Computed values

When CdZrSc$_2$ in P4/mmm is calculated with r2SCAN, the magnetic moment is 0.0 μB/atom.